First-principles data

When the reaction HfCl4 → HfCl3* + Cl* at a full inhibitor layer of 3-hexyne (bound by hexyne + H* → C6H11*; 2.5 per nm²) on a-HfO2 slab with 6.7 surface OH per nm² (1.19 nm² supercell) is calculated with r2SCAN+rVV10 (remark: includes a rearrangement of the surface; one patch of a glass that a learned potential made), the transition-state Bader charge of the reacting O atom is -1.33 e and the transition-state Bader charge of the reacting Cl atom is -0.67 e.
We ran r2SCAN+rVV10 on the reaction Ru(tmm)(CO)3 → Ru(tmm)(CO)2* + CO (Ru(tmm)(CO)3 = tricarbonyl(trimethylenemethane)ruthenium) at a full inhibitor layer of benzoic acid (bound by PhCOOH + OH* → C7H5O2* + H2O; 0.7 per nm²) on methylated a-SiO2 (SiOCH model) with 2.8 Si-CH3 and 1.4 OH per nm² (1.45 nm² supercell) (remark: one patch of a glass that a learned potential made; the slab may have a lower form) and found that its transition-state Bader charge of the reacting O atom is -1.67 e, its transition-state Bader charge of the reacting Ru atom is 0.87 e and its transition-state Bader charge of the reacting C atom is 1.15 e.
When the reaction O-H* + Ru(EtCp)(dmpd) → O-Ru(EtCp)* + Hdmpd (first ligand exchange; dmpd = 2,4-dimethylpentadienyl) on hydroxylated alpha-Al2O3 (0001) surface with 15.3 bridging OH groups per square nanometre (1.37 nm² surface cell) is calculated with r2SCAN+rVV10 (remark: the saddle covers only part of the step), the transition-state Bader charge of the reacting O atom is -1.52 e, the transition-state Bader charge of the reacting H atom is 0.00 e and the transition-state Bader charge of the reacting Ru atom is 0.82 e.